Calculated properties

crystal & symmetry & method & remark & formation energy referenced to the P-62m phases of RbSe and RbTe [meV per atom] \\
\hline
Rb3Te2Se & P3 & HSE06 & doubtful: the cell and its end members may not have kept one structure & 6.206 \\